Computed values

Q: What does LDA give for TlFeH₆ [#148] (remark: not the ground state)?
A: The near-Fermi-level density of states (DOS, window half-width ≈ 0.2 eV) is 0.847 states/eV per atom, the spin polarization ratio near the Fermi energy is -85.45 % and the largest local magnetic moment (spin contribution) is 1.720 μB.

Q: What does HSE06 give for W₂RuPd₂Si₄ [#156]?
A: The near-Fermi-level density of states (DOS, window half-width ≈ 0.2 eV) is 0.312 states/eV per atom.